When CsLiFe₂Cl₆ in No. 1 is calculated with r2SCAN+U+rVV10, the formation energy is -1.55 eV per atom.
When La₂Pd₃Si in No. 25 is calculated with DFT (r2SCAN), the formation energy is -0.89 eV per atom.
We ran DFT (r2SCAN) on FePt₄ in No. 87 and found that its formation energy is -0.19 eV per atom.
When Ti₂V₂Mo in No. 12 is calculated with DFT (r2SCAN), the formation energy is -0.02 eV per atom.
When Mn₂AgAu₆ in No. 12 is calculated with DFT (r2SCAN), the formation energy is -0.18 eV per atom.
We ran DFT (r2SCAN) on Hf2NiAl3 in P63/mmc and found that its formation energy is -0.58 eV per atom.
When Cr₄GeSiC₂ in No. 187 is calculated with DFT (r2SCAN), the formation energy is -0.06 eV per atom.
We ran DFT (r2SCAN) on Au₆ZnAl in No. 139 and found that its formation energy is -0.17 eV per atom.
We ran r2SCAN+U on NiSc₂NpO₈ in No. 12 and found that its formation energy is -2.68 eV per atom.
When In₇Sn₄Bi in No. 12 is calculated with DFT (r2SCAN), the formation energy is 0.04 eV per atom.
We ran DFT (r2SCAN) on HoPdGa2 in Cmcm and found that its formation energy is -0.86 eV per atom.
We ran r2SCAN+rVV10 on Na₂LiTaSe₄ in No. 111 and found that its formation energy is -1.09 eV per atom.